Simulation summary

According to ωB97M-V//ωB97X-D3(BJ), the reaction WOF4(g) + e⁻ → WF4⁺(g) + O(g) + 2e⁻ (remark: not checked against measurements) has a thermochemical threshold energy at 0 K of 15.94 eV.
At the PBE0-D3(BJ)//ωB97X-D3(BJ) level, dissociative electron capture by CF3CHO in the gas phase giving CF3 + HCO⁻ (parent molecule: trifluoroacetaldehyde) (remark: not checked against measurements) shows a thermochemical threshold energy at 0 K of 3.16 eV.